DFT results

compound	symmetry	functional	result
Ba3In8Al3	C2/m	DFT-r2SCAN	colour CIELAB (L*) 84; colour CIELAB (a*) 1; colour CIELAB (b*) -2; colour CIELAB (C*) 2
AuPS2	Pm	r²SCAN+rVV10	hole mass (along b) 0.34 m_e; hole mass (along a) 2.2 m_e